DFT results

Within r²SCAN+rVV10, amorphous Si-H-C-O (30 at.% H, 19 at.% C and 7 at.% O, balance Si, ρ = 2.209 g/cm³) (remark: a learned potential made the glass) is found to have a harmonic heat capacity (500 K) of 1.13 J/(g K) and a harmonic heat capacity (600 K) of 1.21 J/(g K).
amorphous Se-As-Te-Sb-Si (19 at.% As, 18.6 at.% Te, 12 at.% Sb and 9 at.% Si, balance Se) was studied in r²SCAN+D3 (remark: a learned potential made the glass), where its formation energy equals -0.116 eV/atom.
A Va_N center in amorphous AlN (atomic ratio Al:N = 50:50) was studied in DFT-HSE06 (remark: this method missed its lab check in oxides; a learned potential made the glass; only 3 of 6 sites gave a value), where its standard deviation over sites of the vertical level above valence band (charge +1 to 0) equals 0.23 eV and its standard deviation over sites of the vertical level above valence band (charge -1 to 0) equals 0.08 eV.
amorphous aluminum lithium oxide (Li/(Al+Li) = 0.33) was studied in r²SCAN+rVV10 (remark: a learned potential made the glass), where its density equals 2.745 g/cm³, its Young's modulus equals 117.296 GPa, its mean coordination of the cations equals 4.156, its mean bond length equals 1.847 Å and its formation energy equals -3.011 eV/atom.
Interstitial B in amorphous ZrSiO4 (mean over sites, Fermi level at the valence band's top, against α-rhombohedral B) was studied in DFT-r2SCAN (remark: the same calculation in HSE06 failed its lab check; a learned potential made the glass), where its formation energy (charge +3) equals -7.36 eV, its formation energy (charge +2) equals -4.08 eV and its formation energy (charge +1) equals -1.13 eV.
amorphous gallium germanium oxide (Ge/(Ga+Ge) = 0.25) was studied in r²SCAN+rVV10 (remark: a learned potential made the glass; this method failed its lab check; its conductivities tend to be low), where its Allen-Feldman thermal conductivity (600 K) equals 0.939 W/(m K).
amorphous Ti53Ta30Al17 oxide was studied in DFT-r2SCAN (remark: a learned potential made the glass), where its static dielectric constant equals 21.266.
amorphous tin silicon gallium oxide (Si/(Sn+Si+Ga) = 0.27, Ga/(Sn+Si+Ga) = 0.2) was studied in r²SCAN with HSE06's shift (remark: a learned potential made the glass), where its calculated Tauc gap equals 3.074 eV and its refractive index at 633 nm equals 1.866.